Relaxed structures from a DFT study of the gas-phase abstraction Rh(C2H4)2(acac) + F → Rh(CH3C(O)CHC(CH2)O)(C2H4)2 + HF; acac: acetylacetonate

They can include metastable forms and fragments. Learned potentials proposed many of the starting structures.

The reactants' complex (9 C, 1 F, 15 H, 2 O and 1 Rh atoms, doublet), relaxed in ωB97X-D3(BJ):
28
pbc="F F F"
Rh -0.486 -0.568 -0.678
C 0.228 -2.058 -2.076
H 1.296 -1.84 -2.165
H -0.348 -2.047 -3.004
C -0.262 -2.687 -0.942
H -1.245 -3.163 -0.938
H 0.397 -2.954 -0.114
C -2.615 -0.693 -0.928
H -2.98 -0.097 -0.088
H -2.922 -1.741 -0.933
C -2.086 -0.092 -2.059
H -2.046 0.998 -2.136
H -1.986 -0.648 -2.995
C -0.618 3.131 1.472
H -1.549 2.898 2.013
H 0.084 3.623 2.158
H -0.876 3.814 0.649
C -0.068 1.846 0.903
O -0.799 1.318 0.002
C 1.159 1.355 1.375
H 1.653 1.931 2.157
C 1.838 0.225 0.893
C 3.196 -0.116 1.454
H 3.576 0.655 2.137
H 3.907 -0.264 0.627
H 3.116 -1.071 1.996
O 1.43 -0.575 -0.011
F -0.994 -1.18 1.23
